Simulation summary

HfZrS3Se (Pm) (-2% uniaxial strain along [001]) was studied in r2SCAN+D3(BJ), where its V/N equals 23.0 Å^3/atom.
Y3Sc2AlN6 (P4/mmm) was studied in DFT-HSE06, where its V/N equals 12.7 Å^3/atom.
Within DFT-PBEsol, CrZnSn2O6 (R3) (remark: without LO-TO splitting) is found to have a highest-frequency Γ mode without LO–TO splitting of 512 cm-1.
L12 MnNi3 (Pm-3m) (-2% uniaxial strain along [110]) was studied in HSE12s, where its electronic DOS in a window of about ±0.2 eV centered on the Fermi energy equals 0.271 states/eV per atom, its electron spin polarization in an energy window around EF equals -6.70 % and its maximum site-projected spin moment equals 4.340 Bohr magnetons. In the lab, unstrained MnNi3 (Pm-3m) shows an ordered moment of 3.2 μB (for Mn, ordered alloy).
TiMoSiC3 (P3m1) was studied in DFT-PBEsol (remark: without LO-TO splitting), where its highest-frequency Γ mode without LO–TO splitting equals 770 cm-1.
Within DFT-PBEsol, LiLaSe2 (P-3m1) is found to have an effective mass of electrons of 0.63 m_e.
Within DFT-r2SCAN, BaSrSn2N4 (I-4) (+0.5% axial strain in the [110] direction) is found to have a strain-induced change in total energy of 0.059 meV/atom and a uniaxial tensile stress (negative in compression) of 0.220 GPa.
Within r2SCAN+D4, In3Ga2P4Sb (R3m) (biaxial ε∥ = +0.8%, (0001) plane) is found to have a strain-induced change in total energy of 1.372 meV/atom and an average in-plane stress (tensile positive) of 1.088 GPa.
PbWF6 (R-3) was studied in DFT-PBEsol, where its electronic DOS in a window of about ±0.2 eV centered on the Fermi energy equals 1.796 states/eV per atom, its Voigt–Reuss–Hill shear modulus equals 4.58 GPa, its E_Hill equals 11.06 GPa, its elastic stiffness coefficient c11 equals 8.25 GPa, its elastic stiffness coefficient c12 equals 1.58 GPa and its elastic stiffness coefficient c13 equals 8.42 GPa.
Pd3Ag3Sn2 (P-6m2) was studied in DFT-r2SCAN, where its heat of formation equals -0.21 eV atom⁻¹.
Within DFT-r2SCAN, NbVN (P31m) is found to have an ab-plane electron-phonon resistivity at 300 K of 43.53 μΩ cm, a phonon-limited electrical resistivity ρc at 300 K of 34.49 μΩ cm, a total EPC strength λ of 0.419 and an electron mean free path at 300 K of 4.277 nm.
Fe2Co (I4/mmm) (at 12 GPa) was studied in DFT-r2SCAN, where its calculated Eg equals 0.00 eV.
LiZrSe2 (P-3m1) (+1.5% strain along [0001], no Poisson relaxation) was studied in DFT-PBEsol, where its electronic DOS in a window of about ±0.2 eV centered on the Fermi energy equals 0.392 states/eV per atom, its ⟨vF⟩ equals 5.339 10⁵ m/s, its strain-induced change in total energy equals 1.211 meV/atom and its uniaxial tensile stress (negative in compression) equals 1.330 GPa.
Within DFT-HSE06, In2Ga4PAs5 (Pmm2) is found to have a lowest optical phonon frequency at Γ (imaginary shown as negative) of 52.11 cm-1.
Within DFT-HSE06, MgHfGeO5 (Cmc21) (remark: doubtful: it includes the strain energy of another functional's geometry) is found to have an E_mix (ref. MgGe2O5 and MgHf2O5, both Cmcm) of 37.65 meV/atom.
Within optB88-vdW, TaSi2C3 (P63mc) is found to have an electronic DOS in a window of about ±0.4 eV centered on the Fermi energy of 0.286 states/eV per atom.